Computed values

Formula; Symmetry; Functional; Remark; Theoretical band gap [eV]; observed
AgBa₂KO₄; P4/mmm, No. 123; r2SCAN+rVV10; -; 1.8; -
Cd2B2O5; P-1; HSE06; -; 4.4; -
NaTl(IO3)2; R3; HSE06; -; 4.3; -
Zr2CoIrBi2; I-42d; HSE06; -; 1.2; -
MgNaSb; Pnma, No. 62; HSE06; -; 1.8; -
CaCu₄P₂; R-3m, No. 166; r2SCAN+rVV10; -; 0.0; -
Cl₈GaP; P-4m2, No. 115; r2SCAN+D4; -; 3.0; -
thortveitite-type scandium disilicate; -; HSE06; -; 6.4; -
CsCuTe; P6₃/mmc, No. 194; r2SCAN+rVV10; -; 0.8; -
F₆HgSr₂; Immm, No. 71; HSE06; -; 5.0; -
Al₂Mg₃N₄; P-3m1, No. 164; r2SCAN; -; 2.2; -
Na2SiTe3; P-1; G0W0 with spin-orbit coupling; -; 2.1; -
LiNdO₆Ti₂; R3, No. 146; HSE06; 4f levels left out; 4.4; -
AuLi₅N₂; P-3m1, No. 164; HSE06; -; 0.9; -
SnPO₃F (tin(II) monofluorophosphate); Cc, No. 9; PBEsol; -; 4.0; -
Na₂S₄SnZn; I-4, No. 82; DD-r2SCANH with spin-orbit coupling; -; 3.9; band gap = 3.1 eV (tetragonal)